Simulation summary

GeSiN<sub>2</sub>O (Cc, #9), -1.5% biaxial strain in the (010) plane | PBEsol (remark: doubtful) | direction-averaged hole mass m<sub>h</sub> (harmonic mean): 2.165 m_e | strain energy: 4.996 meV/atom
Ag<sub>4</sub>NaI<sub>5</sub> (C2/m, #12) | GFN1-xTB (tight binding) | direction-averaged hole mass m<sub>h</sub> (harmonic mean): 0.489 m_e | VRH shear modulus G: 15.48 GPa | Hill-averaged Young's modulus: 41.88 GPa
Li<sub>3</sub>AsO<sub>4</sub> (trilithium arsenate) (Pnma, #62), on the lattice of Li3PO4 | mBJ (remark: doubtful) | direction-averaged hole mass m<sub>h</sub> (harmonic mean): 5.804 m_e
cristobalite-like boron orthophosphate | r²SCAN+D4 (remark: doubtful) | direction-averaged hole mass m<sub>h</sub> (harmonic mean): 3.634 m_e
Pb<sub>2</sub>SeS (P-4m2, #115) | LDA (remark: doubtful) | direction-averaged hole mass m<sub>h</sub> (harmonic mean): 0.575 m_e
Ge<sub>4</sub>S<sub>2</sub>SeTe (Pm, #6) | rev-vdW-DF2 | direction-averaged hole mass m<sub>h</sub> (harmonic mean): 0.595 m_e
beta-carborundum, +0.75% uniaxial strain along [110] | r²SCAN | direction-averaged hole mass m<sub>h</sub> (harmonic mean): 0.455 m_e [experimental value: unstrained SiC (3C, F-43m): hole mass = 0.45 m_e]
AlNbO4 (P-4m2), at 10 GPa | MS2 (remark: doubtful) | direction-averaged hole mass m<sub>h</sub> (harmonic mean): 1.071 m_e
AlInN<sub>2</sub> (P3m1, #156), +1.2% shear strain between [1-100] and [0001] | PBE | direction-averaged hole mass m<sub>h</sub> (harmonic mean): 0.494 m_e | strain energy: 0.356 meV/atom | shear component of the stress tensor: 0.716 GPa
α-NaS (P-62m), +1% biaxial strain in the (0001) plane | GLLB-SC | direction-averaged hole mass m<sub>h</sub> (harmonic mean): 1.237 m_e
Zn<sub>2</sub>Mg<sub>3</sub>S<sub>3</sub>Se<sub>2</sub> (Cm, #8) | r²SCAN (remark: doubtful) | direction-averaged hole mass m<sub>h</sub> (harmonic mean): 0.765 m_e
MnAgAsS<sub>3</sub> (Cc, #9), on the lattice of AgHgAsS3 | PBE (remark: doubtful) | direction-averaged hole mass m<sub>h</sub> (harmonic mean): 0.830 m_e
Cd3HgS3Se (Pm), +3% uniaxial strain along [001] | PBE+D3 | direction-averaged hole mass m<sub>h</sub> (harmonic mean): 0.202 m_e | strain energy: 2.916 meV/atom | axial stress under uniaxial loading (tensile positive): 1.220 GPa
HgCdMgSe<sub>3</sub> (P3m1, #156), +1.6% biaxial strain in the (11-20) plane, other dimensions held | mBJ | direction-averaged hole mass m<sub>h</sub> (harmonic mean): 0.361 m_e
GaInAg<sub>2</sub>S<sub>4</sub> (I-4, #82), +5.4% shear strain between [001] and [100] | PBE | direction-averaged hole mass m<sub>h</sub> (harmonic mean): 0.322 m_e | strain energy: 5.319 meV/atom | shear component of the stress tensor: 1.338 GPa
niningerite (magnesium sulphide), +1.5% biaxial strain in the (111) plane | PBEsol | direction-averaged hole mass m<sub>h</sub> (harmonic mean): 0.480 m_e | strain energy: 3.990 meV/atom | average in-plane stress (σ<sub>xx</sub> + σ<sub>yy</sub>)/2 (tensile > 0): 2.415 GPa